[r²SCAN+rVV10] Te3SeO8 (P-1): density = 5.60 g/cm³, energy above competing phases = -6 meV/atom, cohesive energy = 3.79 eV/atom
[r²SCAN+rVV10] InTe2 (P-3m1): formation energy = -0.24 eV per atom